DFT results

According to HSE06 ΔSCF on r²SCAN+rVV10 geometries, an I atom (in H2ISi; bonded to Si) of reacted SiH2I2 (split into H2ISi (on O) and I (on In)) on bare bixbyite In2O3(111) (coverage 0.56 per nm²) (remark: not checked against measurements; other products may be lower) has an E<sub>B</sub>(I 3d5/2) − E<sub>B</sub>(I 3d5/2, I bonded to Si in SiH<sub>2</sub>I<sub>2</sub> gas) of -0.47 eV.
At the PBEsol ΔSCF on r²SCAN+rVV10 geometries level, an I atom (bonded to Ti, and to Ni of the surface; one of 2 alike) of intact adsorbed TiI4 on bare NiSi(010), in the setting Pnma, whose b is the shortest axis (coverage 0.89 per nm²) (remark: not checked against measurements; the thin slab distorts; the surface is metastable, as it has a lower form; partly dissociated, with a bond stretched by over 18%; at best metastable, as a reacted form is lower) shows a core-level I 3d5/2 binding-energy shift (relative to I bonded to Ti in gaseous titanium tetraiodide, after adding the adsorbate-free surface's work function) of -2.23 eV.